DFT results

PBEsol run on wurtzite aluminum monophosphide, neutral P interstitial, 36-atom cell finished: computed energy gap between occupied and unoccupied states = 0.000 eV